DFT results

Task: estimate the r2SCAN+rVV10 result for a free-standing rutile (P42/mnm) TiO2(110) slab with 6 cation layers (2×1 surface cell, unpassivated surfaces, 1 Be_Ti and 1 V_O per 38 Å² supercell, dopants in the central layers of the slab) (remark: not checked against measurements).
Answer: mean effective co-ordination number of beryllium 3.0, mean distance from Be to its bonded neighbours 1.552 angstrom, ⟨q_Bader⟩ of Be 1.73 e, shortest Be–vacancy distance d(Be–V_O) 2.52 angstrom and mean change of the bond vectors well away from the dopants 0.01 angstrom